Computed values

compound  space group  system  theory  result
Na$_3$YSi$_6$O$_{15}$(010) surface  C2/m, monoclinic  -  r²SCAN  γ$_{surf}$ 1.75 J/m2
ScZrN$_2$  P4/mmm, tetragonal  spin-orbit: if heavy  r²SCAN  phonon-limited resistivity along the most conductive direction at 300 K 10.12 uOhm cm; ρ$_{max}$/ρ$_{min}$ over crystal directions 1.09; phonon-limited resistivity at 77 K from the Ziman formula (r2SCAN, including any spin-orbit correction) 0.56 uOhm cm; r2SCAN phonon-limited temperature coefficient of resistivity α at 300 K with any correction for spin-orbit coupling 0.482 % per K; electron transport relaxation time τ$_{tr}$ at 300 K (Drude model, r2SCAN, incl. any SOC correction) 10.3 fs; ħω_p (r2SCAN, incl. any SOC correction) 6.65 eV
Zr2N  P42/mnm  -  GGA-PBEsol  ΔH$_f$ -1.38 eV atom⁻¹
La2NiIrO6  P21/c  -  r²SCAN+U with the gap of HSE06, with independent particles  film extinction coefficient at 248 nm 0.30; index of refraction of the film at 248 nm 2.47
Cu$_2$SCl  R3m, rhombohedral  -  r²SCAN  ΔH$_f$ -0.47 eV atom⁻¹
Ba2InHO3  P4/nmm  wavelength: 266, thickness: 1200, diameter: 40, bias: 3, gap: HSE06, bands: semilocal  a photodiode's simulation (drift-diffusion, with HSE06's gap and AMSET on r²SCAN's bands)  photodetector bandwidth 3.48 GHz; quantum efficiency η at λ = 266 nm 100 %; bandwidth-efficiency product 3.48 GHz; photodiode saturation current density 834.8 A/cm²
NiIrO$_4$  P2/c, monoclinic  -  r²SCAN  calculated band gap E$_g$ 0.00 eV
BeSiP$_2$  Pca2$_1$, orthorhombic  -  r²SCAN  density 2.46 g/cm³; energy relative to competing phases -148 meV/atom; cohesive energy of the solid 4.26 eV atom⁻¹
KMg$_2$BiSe  P2$_1$/c, monoclinic  -  r²SCAN+rVV10  K$_0$ 33 GPa
W$_4$Mo$_3$Te$_6$S$_8$  R3, rhombohedral  -  r²SCAN+rVV10  magnetic moment 0.00 Bohr magnetons per atom
CaZnF4  I41/a  -  r²SCAN  high-frequency dielectric constant ε$_∞$ (r2SCAN) 2.27
Ti$_2$Zn$_2$N  P$\bar{3}$m1, trigonal  -  r²SCAN+D4  K$_0$ 139 GPa